With DFT-HSE06, we obtain for RaSn2O5 in C2/c a calculated smallest valence-to-conduction band separation at the same k-point of 2.93 eV, a calculated band gap in the presence of spin-orbit coupling of 2.93 eV, a theoretical density of 6.60 g/cm^3 and a ΔE vs. competing phases of 20 meV per atom.

Calculations on Hf₆K₃N₈ in P3̄1m, No. 162 with DFT-r2SCAN yield a formation energy of -1.47 eV/atom.